Al-doped rutile TiO2 with 2 Al replacing Ti and 1 O vacancy per 12 formula units, single quasi-random supercell, zero stress | HSE06 on r2SCAN+rVV10 geometries (remark: not checked against measurements) | energy relative to 0.833 rutile TiO2 + 0.083 corundum Al2O3: 141.1 meV per formula unit